| compound | symmetry | system | functional | remark | result |
|---|---|---|---|---|---|
| hafnium(IV) carbide | Fm3̄m | (111) cleavage, separated into stepped faces in a 6.56 Å by 6.56 Å, 60° simulation cell | PBEsol on rescaled r²SCAN geometries | not checked against measurements; may be of another magnetic state; may depend on the slab's thickness | relaxed work of separation (both faces together, for the lowest structure found in r2SCAN) 6.75 J/m² |
| gaseous Mg(EtCp)(OH) | - | name: (ethylcyclopentadienyl)(hydroxo)magnesium | G0W0@ωB97X-D3(BJ)//ωB97X-D3(BJ) | not checked against measurements | binding energy of occupied level 8 (counted from the highest, with levels of like energy grouped) 13.8 eV; binding energy of occupied level 9 (counted from the highest, with levels of like energy grouped) 14.9 eV; binding energy of occupied level 10 (counted from the highest, with levels of like energy grouped) 15.3 eV; binding energy of occupied level 11 (counted from the highest, with levels of like energy grouped) 15.5 eV; binding energy of occupied level 12 (counted from the highest, with levels of like energy grouped) 16.8 eV; binding energy of occupied level 13 (counted from the highest, with levels of like energy grouped) 17.7 eV |
| wurtzite gallium mononitride | - | Ca_Ga-P_N complex, overall spin moment 0 μB when the defect charge is +1, 1 μB when it is 0, metastable arrangement when it is +1 | HSE06 | it has rearranged away from the named sites | transition level above valence band (+1/0) 0.78 eV; transition level below conduction band (+1/0) 2.43 eV |
| HF₂⁻-mediated Ge–O cleavage of Ge(OH)F₂-OSiH₃, a cluster model of oxidized SiGe, in aqueous solution | - | with 3 extra explicit water molecules and 1 M etchant, via an associative route | ωB97M-V/SMD//B3LYP-D4 | this method missed its lab check | Gibbs energy of the product complex relative to the separated reactants (25 °C) -54.1 kJ/mol |
| amorphous Ga-Zn mixed oxide with a molar Ga-to-Zn ratio of 5:1 | - | O atom (bonded to 2 Ga and 1 Zn; 2.76 Å from the defect) at an O vacancy with one H 2.8 Å away (charge -1; as H on metal; the missing O was bonded to 3 Ga; the metals nearest to the vacant site are Ga at 1.5 Å, Ga at 1.6 Å, Ga at 2.3 Å, Ga at 2.9 Å and Ga at 3.1 Å) | LAK on r²SCAN geometries | such values missed their lab check; a learned potential made the glass; metals trap two of the electrons | quadrupole coupling C_Q of ¹⁷O 5.41 MHz |
| Σ31 (51-60) twin boundary in WC-type TaN | - | - | r²SCAN + Landauer transport | this method missed its lab check on pure metals' clean boundaries; a lower structure may exist; sensitive to the cell, as the crystal has few channels; may not be converged | specific resistance 230 fΩ m²; mean electron reflection probability 88.9 %; Landauer conductance per area 0.003860 ×10¹⁵ S/m² |
| clean (110) surface of tungsten | - | Si atom (in SiH; bonded to H, and to 4 W of the surface) of the adsorbed product of the step SiH3* → SiH2* + H* (earlier: SiH4 dissociates at its bond to H), adsorption density 0.88 nm⁻² | r²SCAN on r²SCAN+rVV10 geometries | the product may have lower forms | Bader charge of Si (ground state) 0.73 e; Bader charge of Si (with the core hole, counting its charge) -0.13 e; adsorbate's gain of Bader electrons with the core hole (which overstates the charge transfer) 1.52 |
| a free-standing (10-10) film of 6 cation layers cut from wurtzite (P63mc) AlN | - | 3×2 cell, bare, doped with 1 Y for Al per 92 Å² cell, dopants in the second cation layer | PBEsol on r²SCAN+rVV10 geometries | the same calculation in r2SCAN+rVV10 missed its lab check | segregation energy from the film's middle (negative if favorable) -0.329 eV per Y |
| clean (111) surface of rhodium | - | band of the antisymmetric C-H stretch of CH3 bonded to N (2 modes per cell) at the reacting site before the step NMe2* + H* → HNMe2 (earlier: HNMe2 dissociates at a bond to H), supercell cross-section 1.0 nm² | PBEsol | not checked against measurements | infrared intensity (per cell, field normal to the surface) 0.0 km/mol |
| monoclinic hafnium(IV) oxide | - | N_O-Cuᵢ complex, charge +1, spin 1/2, on the O site with 3 Hf at a mean 2.08 Å, about C1 symmetry, nucleus: Cu with 1 N at 1.90 Å, 3 O at 1.94 to 1.95 Å and 2 Hf at 2.52 to 2.54 Å, part of the defect and with the most spin | HSE06 | transition-metal guests' couplings missed their lab check; the orbital term is left out, and may be large | axial ⁶³Cu hyperfine coupling b (A∥ = a + 2b) -233 MHz |
| bilayer of GaSe-type GaInS2 (S-Ga-In-S from the bottom) on SnS2 in AbC AccA stacking | - | sites labeled bottom to top, uppercase for anions and lowercase for cations, strained to the same lattice parameter | LDA | not checked against measurements | calculated band gap 0.91 eV |
| amorphous In-Ga mixed oxide with a molar In-to-Ga ratio of 1:2 | - | O atom (bonded to 3 Ga; 2.72 Å from the defect) at an O vacancy holding two H (charge +2; as one H on metal and a hydroxyl; the missing O was bonded to 3 Ga; nearest metals Ga at 2.0 Å, Ga at 2.1 Å, Ga at 2.3 Å, Ga at 2.8 Å and Ga at 3.1 Å) | r²SCAN | such values missed their lab check; a learned potential made the glass | quadrupole coupling C_Q of ¹⁷O 5.55 MHz; field-gradient asymmetry η 0.61 |
| bare rutile TiO2(110) | - | reaction Ti* + SnCl4(g) → [1 Sn in Ti's place]* + TiCl4(g) at a top Ti atom (originally bonded to 5 O), 1.15 nm² cell | rev-vdW-DF2//r²SCAN+rVV10 | not checked against measurements; sensitive to the slab's thickness | reaction energy of the conversion 1.27 eV |
| 4H-carborundum | - | As_Si-B_C complex, on the quasi-cubic site of C and the quasi-cubic site of Si, net spin 1 μB at charge +1 and 0 μB at charge 0 | HISS + one-dimensional multiphonon theory with HSE06 coupling | near or past the s-wave limit, so it only shows fast capture; such values missed their lab check badly, and real capture can be far faster | direct multiphonon capture cross-section at 300 K (hole capture at charge 0) 6.4e-14 cm² |
| a single Ti adatom on Cu(100) under 1.5% of biaxial compression | - | - | r²SCAN+rVV10 | this method missed its lab check on metal adatoms | adsorption energy from the free atom (negative if bound) -3.460 eV |
| AlCl₂F* → AlClF* + Cl* on the Al-terminated NiAl(100) surface | - | - | rev-vdW-DF2 | this method missed its lab check | activation barrier from the adsorbed reactant 0.24 eV; energy of the transition state relative to the gas-phase reactant -2.50 eV |